DFT results

Within HSE06, HgK2Se (Fm-3m) is found to have a calculated E_gap of 2.44 eV. Al2CdZn2Se6 (P1) was studied in HSE06 (remark: doubtful: it includes the strain energy of another functional's geometry), where its mixing enthalpy with respect to R3 Zn3Al2Se6 and R3 Cd3Al2Se6 equals 1.253 meV per atom.